Simulation summary

With RPBE//r²SCAN+rVV10, we obtain for the reaction B-O-H* + SiH3(NiPr2) → B-O-SiH3* + HNiPr2 (next cycle's ligand exchange; following O-H* + BCl3 → O-BCl2* + HCl and then O-BCl2* + H2O → O-BCl(OH)* + HCl and then O-BCl(OH)* + H2O → O-B(OH)2* + HCl; the grafted B is bonded to one O of the surface) on α-cristobalite SiO2(101) with 4.9 single silanols per nm² (1.63 nm² cell) (remark: not checked against measurements) a reactant adsorption energy (negative if bound) of 0.37 eV, an E(separated products) − E(separated reactants) of -0.57 eV, an energy change on going from infinitely separated reactants to surface-bound products, before any desorb of -0.02 eV and a ΔE for desorption of the volatile product of -0.55 eV.

Calculations on the etch step (*Ge)(*GeH)2Ge(CH3) + HF(g) → (*Ge)(*GeH)GeF(CH3) + *GeH2 (HF breaking the Ge-Ge chain bond) on (110)-oriented germanium in which every top surface atom carries one H atom (1.36 nm² surface cell) with HSE06-D3(BJ)//r²SCAN+rVV10 (remark: not checked against measurements) yield a reactant adsorption energy (negative if bound) of -0.18 eV and an energy of the product state with respect to the non-interacting reactants of 0.93 eV.

With HSE06-D3(BJ)//r²SCAN+rVV10, we obtain for the etch step (*Ge)(*Si)GeCl2 + HCl(g) → (*Ge)GeCl3 + *SiH (HCl breaking the Ge-Si back bond; once the site has reacted with 1 Cl2) on (100) surface of Si0.5Ge0.5 in the 2×1 reconstruction with one Cl at each end of every dimer (reacting Ge with initial Ge–Cl 2.18, 2.27 Å, Ge–Si 2.44 Å and Ge–Ge 2.52 Å, 2.44 Å bond cleaved, 1.22 nm² supercell) (remark: not checked against measurements; includes the strain of a crowded layer; one random arrangement of the alloy) a reactant adsorption energy (negative if bound) of -0.19 eV and an energy of the product state with respect to the non-interacting reactants of 0.19 eV.

With ωB97M-V//r²SCAN+rVV10, we obtain for the reaction NH2N(CH3)2(g) → NH2* + N(CH3)2* (dissociative adsorption; NH2 goes to the N atom and N(CH3)2 to the Ga atom) at two top atoms that face each other across a trough (bare Ga and bare N) on clean GaN(10-10) (1.32 nm² cell) (remark: not checked against measurements) an adsorption energy before reaction (negative if bound) of -2.34 eV and an overall reaction energy, from the separated reactants to the product of -1.66 eV.

With r²SCAN+rVV10, we obtain for the reaction O-H* + ZrCl4 → O-ZrCl3* + HCl (first ligand exchange) on hydroxylated (-111) surface of monoclinic HfO2, bearing 2.3 terminal and 2.3 bridging OH groups per square nanometre (1.31 nm² surface cell) (remark: not checked against measurements; other bonds change too) an adsorption energy before reaction (negative if bound) of -3.03 eV.

With rev-vdW-DF2//r²SCAN+rVV10, we obtain for the ligand transfer F* + HCOOH → HCOO* + HF, which hands HCOO to a top Mg atom (originally bonded to 5 F) on MgF2(110) slab (1.58 nm² surface cell) (remark: not checked against measurements) an adsorption energy before reaction (negative if bound) of -1.40 eV, an E_rxn, isolated reactants to isolated products of -0.28 eV, an E(adsorbed products) − E(separated reactants) of -1.41 eV and a desorption energy of the gaseous reaction product of 1.13 eV.

With ωB97M-V//r²SCAN+rVV10, we obtain for the reaction H2O(g) + CH3* → OH* + CH4(g) (exchange with a surface group; the molecule's H atom bonds to the surface group's C atom, and the rest of the molecule stays on the surface) at a surface In atom on otherwise H-terminated InN(0001) (H on 3 of every 4 surface atoms, including a neighbouring In, 1.30 nm² slab cell) (remark: not checked against measurements) an adsorption energy before reaction (negative if bound) of -1.17 eV, an energy of reaction between isolated reactants and isolated products of -0.89 eV, a reaction energy excluding product desorption (separated reactants to adsorbed products) of -0.90 eV and an energy cost of desorbing the gaseous product from the surface of 0.01 eV.

With r²SCAN+rVV10, we obtain for the reaction O-H* + Zr(NEt2)4 → O-Zr(NEt2)3* + HNEt2 (first ligand exchange) on hydroxylated monoclinic ZrO2(-111) surface bearing 4.5 bridging OH per nm² (1.33 nm² supercell) (remark: not checked against measurements; includes a rearrangement of the surface) a reactant adsorption energy (negative if bound) of -2.07 eV.

With HSE06-D3(BJ)//r²SCAN+rVV10, we obtain for the ligand transfer Cl* + Si(CH3)3(NMe2) → NMe2* + SiCl(CH3)3, which hands NMe2 to a top Mg atom (originally bonded to 5 Cl) on MgCl2(10-14) (1.56 nm² cell) (remark: not checked against measurements) an adsorption energy before reaction (negative if bound) of -1.09 eV, an E_rxn, isolated reactants to isolated products of 0.42 eV and an E(adsorbed products) − E(separated reactants) of 0.98 eV.

Calculations on the reaction N-H* + SiH2Cl2 → N-SiH2Cl* + HCl (first ligand exchange) on Si(100)-(2×1), with one NH2 and one H on each dimer, and every NH2 on the same side of the row (1.18 nm² cell) with ωB97M-V//r²SCAN+rVV10 (remark: not checked against measurements) yield an adsorption energy before reaction (negative if bound) of -0.48 eV.

Calculations on the ligand transfer F* + SiCl2(CH3)2 → Cl* + SiFCl(CH3)2, which hands Cl to a top Ga atom (originally bonded to 6 F) on GaF3(01-12) at its sixfold site (2.01 nm² cell) with HSE06-D3(BJ)//r²SCAN+rVV10 (remark: not checked against measurements) yield an adsorption energy before reaction (negative if bound) of -0.99 eV, an E_rxn, isolated reactants to isolated products of -0.68 eV, an E(adsorbed products) − E(separated reactants) of -1.83 eV and a desorption energy of the gaseous reaction product of 1.14 eV.

Calculations on the etch step *TiF + HCl(g) → *TiF-Cl + H (on 1 O) (HCl splitting its H-Cl bond) on fluorinated rutile TiO2(110) surface with 5.2 terminal and 5.2 bridging F atoms per nm² (1.15 nm² surface cell) with rev-vdW-DF2//r²SCAN+rVV10 (remark: not checked against measurements; sensitive to the slab's thickness; the surface is metastable, as it has a lower form) yield an adsorption energy before reaction (negative if bound) of -0.17 eV and a reaction energy ΔE_r from the isolated reactants to the product of 1.12 eV.

Calculations on the etch step (*N)2(*NH)SiF + HF(g) → (*N)2SiF2···*NH2 (HF adding across the Si-N back bond (to *NH); biaxially strained by +4%) on β-Si3N4(0001) with 6.0 NH2 and 6.0 NH per nm² (1.62 nm² cell) with RPBE//r²SCAN+rVV10 (remark: not checked against measurements) yield a reactant adsorption energy (negative if bound) of -0.51 eV.

Calculations on the reaction O-H* + InMe2(dmp) → O-InMe(dmp)* + CH4 (first ligand exchange; dmp = 3-dimethylaminopropyl) on hydroxylated bixbyite In2O3(111) with 3.4×10¹⁴ cm⁻² bridging OH groups (1.78 nm² surface cell) with RPBE//r²SCAN+rVV10 (remark: not checked against measurements; a bond of the adsorbed molecule has already changed) yield an adsorption energy before reaction (negative if bound) of 0.20 eV.

With rev-vdW-DF2//r²SCAN+rVV10, we obtain for the reaction SiH2Cl2(g) + H* → SiH2Cl* + HCl(g) (exchange with a surface group; the molecule's Cl atom bonds to the surface group's H atom, and the rest of the molecule stays on the surface) at a surface N atom on H-covered AlN(000-1) surface (one top atom in four left bare, the rest capped with H, 1.00 nm² cell) (remark: not checked against measurements) a reactant adsorption energy (negative if bound) of -1.51 eV, an E(separated products) − E(separated reactants) of 0.17 eV, an energy change on going from infinitely separated reactants to surface-bound products, before any desorb of -0.11 eV and a ΔE for desorption of the volatile product of 0.28 eV.

Calculations on the ligand transfer F* + AlCl2(CH3) → Cl* + AlFCl(CH3), which hands Cl to a top Hf atom (originally bonded to 6 F) on HfF4(100) slab (1.52 nm² surface cell) with r²SCAN+rVV10 (remark: not checked against measurements) yield an adsorption energy before reaction (negative if bound) of -1.90 eV, an E_rxn, isolated reactants to isolated products of 0.00 eV, an E(adsorbed products) − E(separated reactants) of -2.05 eV and a desorption energy of the gaseous reaction product of 2.05 eV.

With r²SCAN+rVV10, we obtain for the reaction SnH4(g) + H* → SnH3* + H2(g) (exchange with a surface group; the two bonds swap partners) at a surface Sn atom next to Ge on H-covered Ge(001)-2×1 (2.56 nm² surface cell) (remark: not checked against measurements) an adsorption energy before reaction (negative if bound) of -0.24 eV, an energy of reaction between isolated reactants and isolated products of -0.82 eV, a reaction energy excluding product desorption (separated reactants to adsorbed products) of -0.86 eV and an energy cost of desorbing the gaseous product from the surface of 0.05 eV.

With ωB97M-V//r²SCAN+rVV10, we obtain for the reaction HfCl4 → HfCl3* + Cl* (dissociative adsorption) on uncovered monoclinic WO3(001) (1.08 nm² surface cell) (remark: not checked against measurements) an adsorption energy before reaction (negative if bound) of -1.53 eV and an overall reaction energy, from the separated reactants to the product of -1.27 eV.

With rev-vdW-DF2//r²SCAN+rVV10, we obtain for the reaction Ga(CH3)3(g) → Ga(CH3)2* + CH3* (dissociative adsorption) at the two atoms of one dimer (bare As and bare As) on bare c(4×4)β-reconstructed AlAs(001) surface (for the centre dimer of a block in a cell of 1.28 nm²) (remark: not checked against measurements) an adsorption energy before reaction (negative if bound) of -0.54 eV and an overall reaction energy, from the separated reactants to the product of -0.92 eV.

With RPBE//r²SCAN+rVV10, we obtain for the reaction AsH3(g) → AsH2* + H* (dissociative adsorption; AsH2 goes to the In atom and H to the Sb atom) at two bonded surface atoms (bare In and bare Sb) on clean (110) surface of InSb (1.80 nm² surface cell) (remark: not checked against measurements) an adsorption energy before reaction (negative if bound) of -0.04 eV, an overall reaction energy, from the separated reactants to the product of 0.34 eV and a reaction energy at the most stable site found, from separated reactants to product of 0.04 eV.

With rev-vdW-DF2//r²SCAN+rVV10, we obtain for the etch step CF4(g) → CF3 (on 1 Mg and 1 O) + F (on 1 Mg), with the surface's Mg-O parted (CF4 breaking its C-F bond) on clean MgO(100) (1.41 nm² surface cell) (remark: not checked against measurements) a reactant adsorption energy (negative if bound) of -0.18 eV and an energy of the product state with respect to the non-interacting reactants of -0.47 eV.

Calculations on the reaction O-H* + Ti(OEt)4 → O-Ti(OEt)3* + EtOH (first ligand exchange) on hydroxylated α-Al2O3(0001) (15.3 bridging OH nm⁻²) (1.37 nm² supercell) with RPBE//r²SCAN+rVV10 (remark: not checked against measurements) yield a reactant adsorption energy (negative if bound) of 0.48 eV, an E(separated products) − E(separated reactants) of 0.45 eV, an energy of reaction ΔE_r at the most favourable site studied (reactants and products both separated) of 0.39 eV, an energy change on going from infinitely separated reactants to surface-bound products, before any desorb of 0.69 eV and a ΔE for desorption of the volatile product of -0.24 eV.

Calculations on the reaction InMe3 → InMe2* + Me* (dissociative adsorption) on pristine GaAs(110) surface (1.35 nm² surface cell) with RPBE//r²SCAN+rVV10 (remark: not checked against measurements) yield an adsorption energy before reaction (negative if bound) of 0.17 eV and an overall reaction energy, from the separated reactants to the product of -0.37 eV.